Within r²SCAN ΔSCF, an In atom (with a share of the trapped electrons; neighbours O at 2.20, 2.26, 2.30 and 2.33 Å; nearest metal Zn at 2.67 Å; 1.78 Å from the defect) at an O vacancy holding one H (charge -1; as H on metal; the missing O was bonded to 1 In, 1 Ga and 1 Zn; nearest metals In at 1.8 Å, Zn at 1.9 Å, Ga at 2.1 Å, In at 2.7 Å and In at 3.5 Å) in amorphous InGaZnO₄ (remark: not checked against measurements; a learned potential made the glass; it may ionize in a larger cell; metals trap two of the electrons, and in HSE06 such forms are almost never as stable as charge +1; without the cell's charged background, about 0.2 eV higher per unit of positive charge) is found to have an In 3d binding energy relative to the average for indium in the defect-free film of -0.32 eV.